Q: What does transition-state theory on r2SCAN+rVV10 give for the reaction SnH4(g) + H* → SnH3* + H2(g) (exchange with a surface group; the molecule's Sn atom gives one of its own H atoms to the leaving group, and takes the surface's) at a surface Si atom on H-passivated Si(110) (1.25 nm² supercell) (remark: not checked against measurements)?
A: The log10 r (r in s⁻¹ per free site), from the gas phase at 1 Torr and 400 °C is -9.4, the log10 r (r in s⁻¹ per free site), from the gas phase at 1 Torr and 600 °C is -6.1, the log10 r (r in s⁻¹ per free site), from the gas phase at 1 Torr and 800 °C is -4.0 and the log10 r (r in s⁻¹ per free site), from the gas phase at 1 Torr and 1000 °C is -2.5.

Q: What does transition-state theory on RPBE//r2SCAN+rVV10 give for the etch step (*O)3Si(OH) + HF(g) → (*O)2SiF(OH) + *OH (HF breaking the Si-O back bond) on amorphous SiO$_2$ surface bearing 1.4 free OH groups per square nanometer (Si center with Si-O distances of 1.62, 1.63, 1.65 and 1.66 Å before reaction, 1.66 Å bond cleaved, 1.45 nm² simulation cell) (remark: r2SCAN+rVV10 missed its lab check on barriers; one patch of a glass that a learned potential made; one site of one small amorphous model; the surface is metastable, as it has a lower form)?
A: The log₁₀ of the barrier-crossing rate (s⁻¹ per free site) from the gas phase at 25 °C and 1 Torr is -11.2, the log₁₀ of the barrier-crossing rate (s⁻¹ per free site) from the gas phase at 250 °C and 1 Torr is -5.4 and the log₁₀ of the barrier-crossing rate (s⁻¹ per free site) from the gas phase at 600 °C and 1 Torr is -2.2.